{"compound": "Cs₂SnCl₆ (cesium hexachlorostannate)", "space_group": "P3̄m1", "system": "neutral Cs interstitial (Csᵢ), 27-atom supercell, referenced to the pure elements", "method": "r2SCAN+D3(BJ)", "remark": "doubtful: it includes the strain energy of another functional's geometry", "formation energy [eV]": -1.32}
{"compound": "AlBiS₂", "space_group": "P2/c", "system": "(110) surface, 9.6 Å thin film", "method": "WC", "ionization energy [eV]": 5.11}